First-principles data

antiferrodistortive TiSrO3, Vac_Ti, charge -1, spin 1/2, about C1 symmetry, nucleus: Ti with 6 O at 1.78 to 2.39 Å, 3.39 Å from the atom with the most spin
functional: r²SCAN on HSE06 geometries
remark: this charge is never the stable one; the state is in doubt; some of the distortion may be the host's own
nuclear quadrupole coupling constant C_Q of ⁴⁷Ti: 41.9 MHz
local spin population from Voronoi analysis: 0.004 electrons

rutile TiO2 [P42/mnm], Al on Ti's site next to a vacancy of O, charge 0, spin 1/2, about C1 symmetry, nucleus: Ti with 6 O at 1.99 to 2.08 Å, with the most spin
functional: PBEsol on HSE06 geometries
remark: not checked against measurements
nuclear quadrupole coupling constant C_Q of ⁴⁷Ti: 13.9 MHz

monoclinic HfO2, Vac_O–Ti_Hf, charge -1, spin 1/2, on the O site with 3 Hf at a mean 2.08 Å, about C1 symmetry, nucleus: Ti with 6 O at 2.04 to 2.41 Å, part of the defect and with the most spin
functional: DD-PBE0 on HSE06 geometries
remark: not checked against measurements
nuclear quadrupole coupling constant C_Q of ⁴⁷Ti: -28.8 MHz

4H-SiC [P6_3mc], Ti_i, 4H polytype, charge +2, spin 1, about C3v symmetry, nucleus: Ti with 6 C at 2.09 to 2.34 Å and 6 Si at 2.22 to 2.53 Å, part of the defect and with the most spin
functional: DD-PBE0 on HSE06 geometries
remark: not checked against measurements
nuclear quadrupole coupling constant C_Q of ⁴⁷Ti: 36.0 MHz

beta-Si3N4 [P63/m], interstitial Ti, charge +1, spin 3/2, about S6 symmetry, nucleus: Ti with 6 N at 2.43 Å, part of the defect and with the most spin
functional: PBEsol on HSE06 geometries
remark: not checked against measurements
nuclear quadrupole coupling constant C_Q of ⁴⁷Ti: 9.93 MHz